{"formula": "sellaite (MgF2)", "case": "P in an interstitial position (P_i)", "xc": "DFT (r2SCAN)", "distance from the P atom to its nearest neighbour, F (charge +5) [Å]": 1.61, "distance from the P atom to its nearest neighbour, F (charge +3) [Å]": 1.58, "distance from the P atom to its nearest neighbour, F (charge +2) [Å]": 1.69, "distance from the P atom to its nearest neighbour, F (charge +1) [Å]": 1.84, "distance from the P atom to its nearest neighbour, F (charge 0) [Å]": 1.65, "distance from the P atom to its nearest neighbour, Mg (charge -2) [Å]": 2.40}